DFT results

2H-CuYO2 in No. 194, -1% biaxial strain in the (0001) plane by BLYP → strain energy 2.195 meV atom⁻¹, average in-plane normal stress (+ tensile, − compressive) -1.872 GPa
monoclinic InYGe2O7 in No. 5, -1% biaxial strain in the (001) plane by r2SCAN → strain energy 1.573 meV atom⁻¹, average in-plane normal stress (+ tensile, − compressive) -1.887 GPa
tetragonal B2PAs in No. 122, -4.5% uniaxial strain along [110] by r2SCAN+D3(BJ) → strain energy 31.64 meV atom⁻¹, uniaxial stress (tension positive) -18.73 GPa
SrRu2O6 in P-31m, -1.6% biaxial strain in the (10-10) plane by r2SCAN → strain energy 2.617 meV atom⁻¹, average in-plane normal stress (+ tensile, − compressive) -2.040 GPa
monoclinic Ti4PAsBiSb in No. 10, -1.5% biaxial strain in the (001) plane by MACE-MPA-0 (machine-learned potential) → strain energy 3.501 meV atom⁻¹, average in-plane normal stress (+ tensile, − compressive) -2.002 GPa
orthorhombic Ga3AlRb4Si2Ge2 in No. 44, +2.4% uniaxial strain along [001] by PBEsol → strain energy 4.719 meV atom⁻¹, uniaxial stress (tension positive) 2.088 GPa
trigonal Cd3MgTe4 in No. 156, -1% uniaxial strain along [1-100] by MACE-MPA-0 (machine-learned potential) → strain energy 0.362 meV atom⁻¹, uniaxial stress (tension positive) -0.315 GPa
HfSeTe in P3m1, +2% biaxial strain in the (0001) plane by optB88-vdW → strain energy 6.625 meV atom⁻¹, average in-plane normal stress (+ tensile, − compressive) 1.983 GPa
monoclinic SnCuLaS3 in No. 11, +1% biaxial strain in the (001) plane by CHGNet 0.3.0 (machine-learned potential) → strain energy 0.423 meV atom⁻¹, average in-plane normal stress (+ tensile, − compressive) 0.264 GPa
tetragonal SnScMg2 in No. 123, +2.4% biaxial strain in the (001) plane, other dimensions held by CHGNet 0.3.0 (machine-learned potential) → strain energy 7.190 meV atom⁻¹, average in-plane normal stress (+ tensile, − compressive) 1.972 GPa
rhombohedral Cd4MgSe5 in No. 160, +2.4% biaxial strain in the (0001) plane by r2SCAN+D3(BJ)-ATM → strain energy 8.587 meV atom⁻¹, average in-plane normal stress (+ tensile, − compressive) 2.020 GPa
rhombohedral H3SBr in No. 160, -1.5% uniaxial strain along [1-100] by r2SCAN+D4 (remark: doubtful: it relaxed to a cell whose proportions differ from the given one's by over 8%) → strain energy 0.243 meV atom⁻¹, uniaxial stress (tension positive) -0.337 GPa
AlGaNP in P1, +2.25% uniaxial strain along [100], other dimensions held by PET-MAD-S 1.6 (machine-learned potential) → strain energy 4.580 meV atom⁻¹, uniaxial stress (tension positive) 4.182 GPa
rhombohedral Au3Cs3P2 in No. 166, +1.5% uniaxial strain along [11-20] by PBEsol → strain energy 0.334 meV atom⁻¹, uniaxial stress (tension positive) 0.229 GPa
orthorhombic ScSbO4 in No. 65, -3% biaxial strain in the (010) plane, other dimensions held by WC → strain energy 43.19 meV atom⁻¹, average in-plane normal stress (+ tensile, − compressive) -20.70 GPa
θ-alumina in No. 12, -2% biaxial strain in the (001) plane by rigid-ion Morse (force field) → strain energy 6.321 meV atom⁻¹, average in-plane normal stress (+ tensile, − compressive) -5.171 GPa